DFT results

[r2SCAN meta-GGA] tetragonal NbW2O6 in P42/mnm: formation energy = -2.26 eV per atom
[RPA@r2SCAN] trigonal NbMoCN in P3m1: formation energy = -0.44 eV per atom
[DFT (PBEsol)] cubic ordered Zr3Hg0.5Zn0.5 in Pm-3: formation energy = -0.21 eV per atom
[PET-OMAD-S (machine-learned potential)] cubic Na3VTe4 in P-43m: formation energy = -0.45 eV per atom
[r2SCAN meta-GGA] hexagonal LiGaC in P63/mmc: formation energy = 0.15 eV per atom
[r2SCAN+rVV10] rhombohedral MoPt3 in R-3m: formation energy = -0.18 eV per atom
[optPBE-vdW] SrAg2SnS3Se in P1: formation energy = -0.81 eV per atom
[optPBE-vdW] YMnFeSi2 in F222, F222 order (remark: doubtful: it includes the strain energy of another functional's geometry): formation energy = -0.60 eV per atom